First-principles data

RbLi₂InBr₅Cl (P1), at 2 GPa by DD-r²SCANH -> computed E_g (direct) 5.926 eV
RbHgScF₆ (P312) by HSE06 -> computed E_g (direct) 5.418 eV